## monoclinic Cs₆PtSeI₂ in P2₁/m
r²SCAN+rVV10 results
ΔEf: -1.08 eV atom⁻¹

## Mg2ZnMn3O8 in C2/m
DFT (r2SCAN) results
mass density: 4.56 g/cm³
cohesive energy of the solid: 4.92 eV atom⁻¹

## orthorhombic Rb₂Fe₃S₄ in Ibam
DFT (r2SCAN) results
magnetic moment: 0.00 Bohr magnetons per atom

## CeEuPt2 in Fm-3m
DFT-PBE results
mass density: 12.32 g/cm³
decomposition energy ΔEd (compound minus competing phases): 70 meV atom⁻¹
cohesive energy of the solid: 5.30 eV atom⁻¹
density of states at the Fermi level: 2.73 per eV per atom

## monoclinic Rb₂C₂O₄(CO₃) in P2₁
DFT (r2SCAN) results
volume: 17.5 Å3/atom

## orthorhombic YBO₃ in Cmcm
DFT (r2SCAN) results
magnetic moment: 0.00 Bohr magnetons per atom

## tetragonal Ni₅Al₂Si in I4/mmm
DFT (r2SCAN) results
magnetic moment: 0.00 Bohr magnetons per atom

## monoclinic RbAuF₄ in C2/m
DFT (r2SCAN) results
ΔEf: -1.94 eV atom⁻¹